First-principles data

| formula | space group | case | theory | density [g/cm³] | volume change from the perfect crystal with as many sites (uncertain by 0.5 points or more) [%] |
|---|---|---|---|---|---|
| molybdenum (Mo) | Im-3m, no. 229 | palladium atoms randomly occupying molybdenum lattice sites, defect-to-lattice-site ratio 12.0:100 | PBEsol | 10.7 | -0.4 |